Computed values

| Formula | Symmetry | System | Theory | Remark | ΔEf [eV] |
|---|---|---|---|---|---|
| HfTiGe | P4/nmm, No. 129 | neutral Ti-on-Hf antisite defect, 24-atom supercell, elemental reference states | GGA-PBEsol | - | 0.38 |
| Ca2LaSe3 | P-3m1 | neutral Se interstitial, 24-atom cell, from the pure elements | PBEsol+D3(BJ) | doubtful: it includes the strain energy of another functional's geometry | 0.49 |
| Sc3InAl2N6 | P-3m1 | neutral In-on-Al antisite, 48-atom cell, from the pure elements | PET-OMat-S (machine-learned potential) | - | 3.36 |
| CaPtAuAl2 | P4/nmm, No. 129 | neutral Ca monovacancy, 30-atom supercell, elemental reference states | HSE | doubtful: it includes the strain energy of another functional's geometry | 3.17 |
| In2Ga3P3As2 | R3m | neutral Ga vacancy (site 3 of 3), 40-atom cell, from the pure elements | PET-OMat-S (machine-learned potential) | - | 3.74 |
| NaNiO6I | P312 | neutral Ni interstitial, 27-atom cell, from the pure elements | HSE | - | -3.39 |
| MgLa2Cu2 | P4/mbm, No. 127 | neutral Cu-on-Mg antisite defect, 30-atom supercell, elemental reference states | GGA-PBEsol | - | 0.58 |
| ScAgGa | P-6m2, No. 187 | neutral H at an interstitial site, 36-atom supercell, elemental reference states | r²SCAN+SOC | - | 0.12 |
| MoIr2Co | I4/mmm, No. 139 | neutral H at an interstitial site, 32-atom supercell, elemental reference states | MACE-MPA-0 (machine-learned potential) | - | 0.25 |
| Ta3Nb5P8 | P1, No. 1 | neutral Nb-on-Ta antisite defect (site 1 of 2), 32-atom supercell, elemental reference states | GGA-PBEsol | - | -0.15 |
| Ge15C | P1, No. 1 | neutral F at an interstitial site, supercell of 32 atoms, under carbon-rich conditions | SG4 | doubtful: it includes the strain energy of another functional's geometry | -1.66 |
| YNi3AlB | P6/mmm, No. 191 | neutral Y monovacancy (next to 6 Al, 12 Ni and 2 Y), 36-atom supercell, elemental reference states | DFT-LDA | doubtful: it includes the strain energy of another functional's geometry | 1.89 |